First-principles data

With r²SCAN+SOC, we obtain for Pd7PbP2 in I4/mmm (remark: doubtful) a density of states within about 0.2 eV of the Fermi level of 0.403 states/eV per atom.
Calculations on IrO8SSe in Cm, No. 8 with rev-vdW-DF2 yield a mean distance from the Ir site to its 6 nearest neighbours of 2.020 Å.
With HSE06, we obtain for HfO2 in P42/nmc (-1.6% uniaxial strain along [110]) a lattice constant a of 3.534 Å, a lattice constant c of 5.166 Å, a density of 10.83 g/cm³, a mean distance to the nearest neighbour of 2.046 Å, a shortest distance from O to its first shell of neighbours of 2.046 Å and a longest distance from O to its first shell of neighbours of 2.583 Å. In experiments on unstrained HfO2 (phase not stated), the density is 10.01 g/cm³.
With HSE06, we obtain for LaCuPb in P63mc a formation energy of -0.59 eV per atom.
With r²SCAN+rVV10, we obtain for Pt5GeP in P4/mmm a density of states within about 0.2 eV of the Fermi level of 0.411 states/eV per atom.
With OFR2, we obtain for ordered Ti0.75Zr0.25C in Cmmm, No. 65 (at the lattice parameters of Ti3VC4) a density of states within about 0.2 eV of the Fermi level of 0.139 states/eV per atom.
With PBEsol, we obtain for Cs2NaFeI6 in P-3m1 a density of states within about 0.2 eV of the Fermi level of 0.743 states/eV per atom, a spin polarisation near the Fermi level of -39.72 % and a largest spin moment on one atom of 3.516 μB.
Calculations on AgF6Ru in R-3, No. 148 (+2.4% uniaxial deformation along [0001]) with HSE06 (remark: doubtful: the cell may not be fully relaxed) yield a mean transverse strain of -1.127 %.
Calculations on CMgNb2 in R3m, No. 160 with r2SCAN yield a bulk modulus of 131 GPa.
With PBEsol, we obtain for C5Ti3WZr in R3m, No. 160 a volume of 10.5 Å³ per atom.
With HSE06, we obtain for hexagonal Gd2O3 in P-3m1 (-0.8% biaxial strain in the (11-20) plane) a largest spin moment on one atom of 6.844 μB.
With r2SCAN, we obtain for Br2Cl2CsY in R3m, No. 160 (remark: doubtful) a hole mass (harmonic mean over directions) of 1.617 m_e.
Calculations on Al5Cu2Ta in I4/mmm, No. 139 with r2SCAN yield a bulk modulus of 133 GPa.
With PET-OMAD-S (machine-learned potential), we obtain for ordered CdBeS0.5Se1.5 in P3m1, No. 156 a volume of 21.5 Å³ per atom.
Calculations on MoRu12 in Im-3, No. 204 (+1.5% equibiaxial strain in (001)) with MGGAC yield a density of states within about 0.4 eV of the Fermi level of 1.120 states/eV per atom.
With PET-OMat-S (machine-learned potential), we obtain for CFeGaLa2 in P4/mmm, No. 123 a shear modulus (Hill average) of 40.38 GPa, a Young's modulus (Hill average) of 103.9 GPa, an elastic constant C11 of 148.3 GPa, an elastic constant C12 of 32.31 GPa, an elastic constant C13 of 34.73 GPa and an elastic constant C33 of 249.4 GPa.
Calculations on As2C2F12N2Te4 in P21/c, No. 14 (under an applied pressure of 8 GPa) with HSE06+D3(BJ) (remark: doubtful: the cell isn't fully relaxed) yield a computed smallest direct gap of 1.797 eV and a hole mass (harmonic mean over directions) of 1.397 m_e.
With HSE06, we obtain for NiPt2W3 in P4/mmm, No. 123 a computed band gap of 0.00 eV.
Calculations on PdY3Zn2 in P4/mmm, No. 123 with PET-OMat-S (machine-learned potential) (remark: without LO-TO splitting) yield a highest zone-center phonon frequency of 163 cm⁻¹.
With MS1, we obtain for TiCoCu4 in F-43m a density of states within about 0.2 eV of the Fermi level of 0.647 states/eV per atom, a spin polarisation near the Fermi level of -18.81 % and a largest spin moment on one atom of 1.775 μB.
With PBEsol, we obtain for LaOPPt in P4/nmm, No. 129 a volume of 17.5 Å³ per atom.
Calculations on MnAuCoGe in F-43m with r²SCAN-L yield a net magnetic moment of 1.46 μB per atom.
With MACE-MPA-0 (machine-learned potential), we obtain for Cd5HgS5Te in P3m1, No. 156 a formation energy of -0.51 eV per atom.
With PBEsol, we obtain for AlBGaP3 in Imm2, No. 44 a hole mass (harmonic mean over directions) of 0.279 m_e.